[ωB97X-D3(BJ)] gaseous SiFCl2Br⁺, doublet, cation of: bromodichlorofluorosilane: Br-Si-F angle = 108 degrees, Cl-Si-Cl angle = 118 degrees, smallest Cl-Si-F angle = 113 degrees, largest Cl-Si-F angle = 116 degrees